DFT results

crystal & space group & system & method & remark & result \\
\hline
rhombohedral Na$_2$TaNbO$_6$ & R3, #146 & - & GGA-PBEsol & - & effective mass of electrons 0.75 m0 \\
CrSi2 & P6422 & +2.4% uniaxial strain along [0001], other dimensions held & PET-MAD-S 1.6 (machine-learned potential) & - & lowest optical phonon frequency at Γ (imaginary shown as negative) 208.1 cm^-1 \\
hexagonal CoTe (cobalt monotelluride) & P6$_3$/mmc, #194 & +1.5% biaxial strain in the (0001) plane, other dimensions held & GGA-PBE & - & calculated electronic band gap 0.00 eV \\
Ca4Cu2PbBi & R-3m & - & LDA & - & calculated electronic band gap 0.00 eV \\
wolframite-type scandium orthotantalate & P2/c, #13 & - & r²SCAN & - & relative energy vs. the P$\bar{4}$m2 polymorph -146.9 meV per atom \\
tetragonal Pb$_2$TiNbO$_6$ & P4/mmm, #123 & at 5 GPa & GGA-PBE & - & volume per atom 12.7 A^3/atom \\
orthorhombic VPt$_2$Si$_3$ & Pmc2$_1$, #26 & +1.2% biaxial strain in the (001) plane & r²SCAN & - & volume per atom 14.5 A^3/atom \\
monoclinic ZnSiO$_3$ (zinc metasilicate) & C2/m, #12 & +2% uniaxial strain along [010] & PET-MAD-S 1.6+D3(BJ) (machine-learned potential) & without LO-TO splitting & ω$_{max}$(Γ) 935 cm^-1 \\